Computed values

compound; case; method; result
second activated complex formed as HF splits the silicon–germanium bond of SiH2(GeH3)-GeH3 (a cluster mimicking SiGe) in aqueous solution; "4 further explicit waters, etchant at 1 mol/L, associative path; at this point: Si-Ge breaks"; ωB97M-V/SMD//B3LYP-D4; "Si-Ge Wiberg bond order (bond to the leaving group) 0.45; intrinsic atomic orbital charge on the central Si 0.77 e; intrinsic atomic orbital charge on the leaving Ge -0.20 e"
first transition state in the aqueous oxidation of the Si-Ge bond of Si(OH)3-GeH3 (a cluster model of SiGe) by peracetic acid with HF; "3 further explicit waters, etchant at 1 mol/L, its parts already together, multistep oxidation; at this point: Si-O forms and H transfer"; ωB97M-V/SMD//B3LYP-D4; "Si-Ge Wiberg bond order (bond to the leaving group) 0.88; intrinsic atomic orbital charge on the central Si 1.55 e; intrinsic atomic orbital charge on the leaving Ge 0.13 e; Si-O Wiberg bond order (forming bond) 0.23"
first intermediate on the water route, promoted by H3PO4, for aqueous cleavage of the Si–Ge bond of SiH(OH)2–GeH3 (cluster model of SiGe); "3 further explicit waters, etchant at 1 mol/L, associative path; at this point: adduct"; ωB97M-V/SMD//B3LYP-D4; "Si-Ge Wiberg bond order (bond to the leaving group) 0.86; intrinsic atomic orbital charge on the central Si 1.29 e; intrinsic atomic orbital charge on the leaving Ge 0.10 e"